We ran HSE06 on r²SCAN+rVV10 geometries on the α-PbO2 form of TiO2 co-doped on the Ti sublattice with 2 La and 1 Mo per 8 formula units (space group P1, fully optimized lattice, most stable atomic arrangement found) (remark: not checked against measurements; the α-PbO2-type cell is partly reconstructed; the α-PbO2-type cell's phonons weren't tested) and found that its theoretical VBM–CBM gap is 3.62 eV.

We ran r2SCAN on the Σ39 (111) twist grain boundary in fcc Cu and found that its nearest-neighbour Cu–Cu spacing (minimum) is 2.34 Å.

When the gas-phase reaction CH3CH2CH2CH2CH3 → CH3CH2CH2CH2 + CH3 is calculated with a collision-limit estimate on r²SCAN-D4//PBE0-D3(BJ) with Lindemann falloff (remark: not checked against measurements), the upper bound on the rate constant as log10(k/s⁻¹), 300 °C, 100 Pa N2 is -11.0.

When HfO2 (polar orthorhombic, No. 29) doped with Sc and Nb on 12.5% and 12.5% of the cation sites respectively (zero external stress, one special quasi-random Hf24Sc4Nb4O64 cell, domain-wall-free switching with interchange of the spacer and polar layers) is calculated with r2SCAN (remark: not checked against measurements), the polarisation switching barrier is 49.1 meV per formula unit, the energy offset of the reversed-polarization state from the starting state, without dopant migration is 2.8 meV per formula unit and the ferroelectric polarization Ps along c, half of the total reversal 2P_s is 52.5 μC/cm2.

When a surface Al atom (bonded to F and 4 O, and to F of the adsorbate; 1.7 Å below the adsorbate-free surface's top heavy atom) beside intact adsorbed HF on non-crystalline Al2O3 carrying 7.2 fluorine atoms per nm² of surface (adsorption density 0.90 nm⁻²) is calculated with HSE06 ΔSCF on r²SCAN+rVV10 geometries (remark: its lab check passed, but had no case like this; one small patch, and a learned potential made the glass; the surface is metastable, as it has a lower form; its calibration, in a metal, may not carry over; at best metastable, as a reacted form is lower; a bond of the surface opens), the binding energy Eb of the aluminum 2p3/2 level with respect to the vacuum level of the surface without adsorbates (calibrated to one measured line) is 82.14 eV.

We ran ωB97M(2)//PBE0-D3(BJ) on the gas-phase reaction Sn(dmamp)2 + NH3 → Sn(NH2)(dmamp) + Hdmamp (dmamp: 1-dimethylamino-2-methyl-2-propoxo) (remark: not checked against measurements; the saddle lies below the separated products; the barrier from the reactants' complex may be much higher) and found that its ΔH^‡ at 298 K for one step, referenced to isolated reactants is 64.2 kJ mol⁻¹.

When gaseous Al(EtCp)Me2⁻ (doublet, rearranged, anion of: (ethylcyclopentadienyl)dimethylaluminium) is calculated with ωB97X-D3(BJ) (remark: the ion is at best metastable), the charge on the Al atom from Hirshfeld population analysis (HPA) is 0.16 e and the Hirshfeld Nα − Nβ for the Al atom is 0.72.

When a C atom (in CO; bonded to O, and to C and Si of the surface) of reacted CO (turned into C2H3O (with CH3 from the slab, on Si)) on CH3-functionalized α-cristobalite SiO2(101) with 4.9 Si–CH3 sites/nm² (adsorption density 0.61 nm⁻²) is calculated with PBEsol ΔSCF on r²SCAN+rVV10 geometries (remark: its lab check passed, but had no case like this; other products may be lower; less sure, as electrons probably drifted into a level that the hole pulls down), the binding energy Eb of the carbon 1s level with respect to the vacuum level of the surface without adsorbates (calibrated to one measured line) is 291.84 eV.